Crystal & Case & Method & Remark & Quadrupole coupling C_Q of ⁷¹Ga [MHz] \\
\hline
InGaZnO$_{4}$ in the amorphous phase & Ga atom (bonded to 4 O; 3.95 Å from the defect) at an O vacancy (charge 0; the missing O was bonded to 2 In and 1 Ga; nearest metals Ga at 1.7 Å, In at 1.9 Å, In at 2.7 Å, In at 3.5 Å and In at 3.6 Å) & LAK on r2SCAN geometries & such values missed their lab check; a learned potential made the glass & -12.2 \\